We ran transition-state theory on ωB97M-V//r2SCAN+rVV10 on the reaction Ru(chd)(CO)3 → Ru(chd)(CO)2* + CO (Ru(chd)(CO)3 = tricarbonyl(1,3-cyclohexadiene)ruthenium) at a full inhibitor layer of butanal (bound by butanal → C4H8O*; 0.9 per nm²) on a-Si3N4 slab terminated by NH2 (4.3 nm⁻²) and NH (4.3 nm⁻²) (1.16 nm² supercell, gas pressure 10 Pa) (remark: not checked against measurements; its edge-sharing tetrahedra may be unusually reactive; one patch of a glass that a learned potential made; the slab has a lower form; with estimated vibrations) and found that its Arrhenius activation energy for desorption of the gaseous product at 250 °C is 0.15 eV and its log10 k in s⁻¹ for the product desorption step at 250 °C is 12.5.
When tetrakis(dimethylamido)hafnium adsorbed on a full inhibitor layer of methanesulfonic acid (bound by MeSO3H → CH3SO3* + ½ H2; 6.1 per nm²), less one molecule per cell, on clean W(110) (1.48 nm² supercell) is calculated with optB88-vdW//r2SCAN+rVV10 (remark: not checked against measurements; its electronic state is in doubt), the E_ads of the molecule (negative = bound) is -0.96 eV.
When a vacancy of Al in theta-Al2O3 in C2/m (charge -1, spin 1, on the Al site with 4 O at a mean 1.77 Å, about C2h symmetry, nucleus: Al with 6 O at 1.89 to 1.96 Å, part of the defect, 3.61 Å from the atom with the most spin) is calculated with HSE06 (remark: the isotropic part lacks core polarization), the aluminum-27 A-tensor principal value closest to zero is 0.26 MHz, the principal ²⁷Al hyperfine coupling of second-largest magnitude is -0.97 MHz and the largest-magnitude principal component of A(²⁷Al) is -1.00 MHz.
When tetrakis(dimethylamido)hafnium adsorbed on a full inhibitor layer of benzotriazole (bound by benzotriazole → C6H4N3* + ½ H2; 4.7 per nm²) on bare Cu(111) (1.48 nm² cell, gas at 10 Pa) is calculated with transition-state theory on optB88-vdW//r2SCAN+rVV10 (remark: not checked against measurements; with estimated vibrations), the base-10 logarithm of the equilibrium fractional coverage of the intact adsorbate at 250 °C, without reactions is -7.6.